Calculated properties

Within r2SCAN, TaMoC2 (R-3m, no. 166) is found to have an εd of occupied Ta states of -5.58 eV.